| Compound | Case | Functional | Remark | ΔE<sub>rxn</sub> per molecule (vs uncoated surface + gas, negative if favourable) [eV] |
|---|---|---|---|---|
| Si(110), with one H on each top Si atom | ordered monolayer of the alkene C6H12 (Si-H* + R-CH=CH2 → Si-CH2CH2R*, R = butyl), 3.19 molecules per nm², 2 per cell | optB88-vdW on rev-vdW-DF2 geometries | not checked against measurements | -1.71 |
| bare Ni(111) | ordered monolayer of the carboxylic acid C9H18O2 (R-COOH → RCOO* + ½ H2, R = octyl), 3.85 molecules per nm², 1 per cell | optB88-vdW on rev-vdW-DF2 geometries | not checked against measurements | -1.84 |